{"formula": "V_O–N complex near the a-Al₂O₃/a-InGa₃Zn₂O₈ interface", "case": "depth in a-Al₂O₃ = 0.4 Å, relative to interface 2", "xc": "HISS", "remark": "one site in one model; a metastable level in HSE06; the same calculation in HSE06 missed its lab check", "ε(0/-1) − E_VBM, a-InGa₃Zn₂O₈ [eV]": 2.38}
{"formula": "an O vacancy with added 2 H near the interface of amorphous HfO2 on amorphous InGa3Zn2O8", "case": "0.1 Å into the amorphous HfO2 from interface 2", "xc": "r²SCAN", "remark": "one site in one model; one charge is only metastable; the glass itself may hold the carrier; the passivant doesn't stay bonded at the defect; includes a wider rearrangement of the stack; the same calculation in HSE06 missed its lab check", "ε(+4/+2) − E_VBM, a-InGa₃Zn₂O₈ [eV]": 2.00}